Computed values

According to r2SCAN with spin–orbit coupling, triclinic C₁₆H₉NO₂S in #2 has a valence-band spin-splitting energy of 0.00 meV, a valence-band spin-splitting constant of 0.00 eV Å, a CB spin splitting of 0.00 meV and a spin-splitting coefficient α for conduction electrons of 0.00 eV Å.